Calculations on an O atom (bonded to 3 Al at 1.79 to 1.97 Å; 2.6 Å from the defect's centre; 3.8 Å into the amorphous Al2O3 from the electrode's outer plane) at F on O's site (2.1 Å into the amorphous Al2O3 from the electrode's outer plane) in a stack of a-Al$_{2}$O$_{3}$ between two TaN(001) contacts (4.8 extra O/nm²) with LAK ΔSCF on r2SCAN geometries (remark: atoms' shifts narrowly missed their lab check; one small model of the interface; the stack has a lower, rebuilt form) yield a ΔBE (O 1s, same atom, with defect minus without) of 0.33 eV.

Calculations on an O atom (in C6H15O3Ti; bonded to H and Ti, and to Hf of the surface) of the adsorbed product of the step O-Ti(OiPr)3* + H2O → O-Ti(OH)(OiPr)2* + iPrOH (earlier: Ti(OiPr)4 binds at O-H and loses OiPr as iPrOH) on hydroxylated monoclinic HfO$_{2}$($\bar{1}$11) surface (2.3 terminal OH/nm², 2.3 bridging OH/nm²) (surface coverage 0.76 nm⁻²) with PBEsol ΔSCF on r2SCAN+rVV10 geometries (remark: not checked against measurements; the product may have lower forms) yield an O 1s binding energy shift relative to O bonded to 2 H in gas-phase H$_{2}$O of -2.69 eV.